TiMn2Cd (P4/mmm) was studied in MACE-MPA-0 (machine-learned potential), where its elastic stiffness constant C44 equals 90.04 GPa, its ν (Hill average) equals 0.310, its longitudinal acoustic velocity (polycrystalline average) equals 4.676 km s⁻¹, its speed of sound (shear waves, polycrystal) equals 2.452 km s⁻¹ and its Debye temperature from elastic constants equals 327.0 K.
TiNi6Si (P4/mmm) was studied in PET-OMat-S (machine-learned potential), where its elastic stiffness constant C44 equals 126.6 GPa, its ν (Hill average) equals 0.298, its longitudinal acoustic velocity (polycrystalline average) equals 6.449 km s⁻¹, its speed of sound (shear waves, polycrystal) equals 3.462 km s⁻¹ and its Debye temperature from elastic constants equals 514.6 K.